DFT results

With r²SCAN, we obtain for In3Cu2Ca in P6/mmm, hexagonal a spectral width of the hyperbolic regime of 0.00 eV and an average imaginary part of the interband relative permittivity (800–2500 nm) of 33.
With r²SCAN, we obtain for PtMg4La in Pmma, orthorhombic a spectral width of the hyperbolic regime of 0.00 eV and an average imaginary part of the interband relative permittivity (800–2500 nm) of 40.
Calculations on Al2Rh3Sr in P6/mmm, hexagonal with r²SCAN yield a spectral width of the hyperbolic regime of 0.00 eV and an average imaginary part of the interband relative permittivity (800–2500 nm) of 35.
With r²SCAN, we obtain for Sn5Ga3 in P4/mmm, tetragonal a spectral width of the hyperbolic regime of 0.00 eV and an average imaginary part of the interband relative permittivity (800–2500 nm) of 43.
With r²SCAN, we obtain for CaAl in Pmmn a spectral width of the hyperbolic regime of 0.00 eV and an average imaginary part of the interband relative permittivity (800–2500 nm) of 36.
Calculations on Sn4CuPt2 in R-3m, rhombohedral with r²SCAN yield a spectral width of the hyperbolic regime of 0.00 eV and an average imaginary part of the interband relative permittivity (800–2500 nm) of 44.
Calculations on V4GeAsN2 in P-6m2 with r²SCAN yield a spectral width of the hyperbolic regime of 0.00 eV and an average imaginary part of the interband relative permittivity (800–2500 nm) of 42.
Calculations on Pt2MgYP2 in P6_3/mmc, hexagonal with r²SCAN yield a spectral width of the hyperbolic regime of 0.00 eV and an average imaginary part of the interband relative permittivity (800–2500 nm) of 29.
With r²SCAN, we obtain for LaPd2Al in Pnma a spectral width of the hyperbolic regime of 0.00 eV and an average imaginary part of the interband relative permittivity (800–2500 nm) of 38.
Calculations on Ga4Cu2Ca3 in C2/m, monoclinic with r²SCAN yield a spectral width of the hyperbolic regime of 0.00 eV and an average imaginary part of the interband relative permittivity (800–2500 nm) of 34.
With r²SCAN, we obtain for AuPtMgBa2 in P4/nmm, tetragonal a spectral width of the hyperbolic regime of 0.00 eV and an average imaginary part of the interband relative permittivity (800–2500 nm) of 19.
Calculations on Zr2CN in C2/c with r²SCAN yield a spectral width of the hyperbolic regime of 0.00 eV and an average imaginary part of the interband relative permittivity (800–2500 nm) of 9.8.